Computed values

Within HSE06, tetragonal AlGaN3Sc (I4mm, tetragonal) (uniaxial strain ε = +1.6% along [001]) is found to have a calculated bandgap energy of 1.99 eV.
orthorhombic CdO6Ta2 (Imm2, orthorhombic) was studied in HSE06, where its calculated bandgap energy equals 4.21 eV.
trigonal S6SnTaZr (P3m1, trigonal) (at a pressure of 3 GPa) was studied in r2SCAN+D3(BJ), where its calculated bandgap energy equals 0.00 eV.
MgHg2ZnTe4 (P3m1) (on the lattice of CdHg2ZnTe4) was studied in r2SCAN, where its calculated bandgap energy equals 0.43 eV.
Within DSH, tetragonal CdCsNaTe2 (I-4m2, tetragonal) is found to have a calculated bandgap energy of 2.35 eV.
Within PBEsol, trigonal AlLiS2 (P3m1, trigonal) is found to have a calculated bandgap energy of 2.68 eV.
Within HSE06+D3(BJ), trigonal Pt2S5SeZr (P3m1, trigonal) is found to have a calculated bandgap energy of 0.32 eV.
Within HSE06, In2Al4P5As (P3m1) (on the lattice of Ga2Al4P5As) is found to have a calculated bandgap energy of 1.72 eV.